We ran PET-OMat-S (machine-learned potential) on CoRh4PtNi2 intermetallic in Cm, no. 8 and found that its shear modulus (Hill average) is 108.5 GPa, its Young's modulus (Hill average) is 275.2 GPa, its highest zone-centre vibration of the computed cell is 260.2 cm⁻¹, its energy of mixing from Co5PtNi2 and Rh5PtNi2 in the Cm structure is 12.73 meV/atom, its Poisson's ratio (Hill average) is 0.269 and its longitudinal speed of sound in a polycrystal is 5.283 km/s.
When a (001) slab of molybdenum germanide Mo2Ge3 in C2/m, no. 12 (8.0 Å thick layer) is calculated with DFT (r2SCAN), the work function is 4.69 eV.
When the (100) Sr2MnO3F surface in P4/nmm, no. 129 (9.5 Å thick layer) is calculated with DFT (r2SCAN) (remark: not the ground state), the mean distance to the nearest neighbour is 2.149 Å, the distance between the film's outermost nuclei is 7.957 Å and the shortest distance between two atoms is 1.801 Å.
When RuCoCu2 intermetallic in P4/mmm, no. 123 is calculated with DFT (PBEsol), the bulk modulus is 215 GPa.